Simulation summary

GGA-PBEsol gives As2CaPd2 (No. 139) (remark: doubtful: it includes the strain energy of another functional's geometry) a formation energy of -0.74 eV per atom.
GGA-PBE predicts that Fe5Pt (No. 164) has a formation energy of 0.08 eV per atom.
GGA-PBEsol gives C2GaV (No. 160) (remark: doubtful) a formation energy of 0.47 eV per atom.
GGA-PBE predicts that Sc5Si8Zr3 (No. 5) has a formation energy of -0.87 eV per atom.
GGA-PBE gives AuO6Pb2Ta (No. 225) a formation energy of -1.29 eV per atom.
r²SCAN predicts that GaIn5Sb6 (No. 8) (remark: doubtful: it includes the strain energy of another functional's geometry) has a formation energy of -0.23 eV per atom.
GGA-PBE gives GaIn5N6 (No. 6) a formation energy of 0.03 eV per atom.
WC predicts that CoNi2PdSi8 (No. 8) (remark: doubtful: it includes the strain energy of another functional's geometry) has a formation energy of -0.42 eV per atom.
GGA-PBE gives Ba2O6SnTi (No. 123) a formation energy of -2.62 eV per atom.
PET-MAD-S 1.6 (machine-learned potential) predicts that BF4InTe (No. 216) has a formation energy of -2.15 eV per atom.
DFT-LDA predicts that Cd3Mg2O8Zn3 (No. 156) (remark: doubtful: it includes the strain energy of another functional's geometry) has a formation energy of -1.67 eV per atom.
GGA-PBEsol gives TiWO5 (Amm2) a formation energy of -2.49 eV per atom.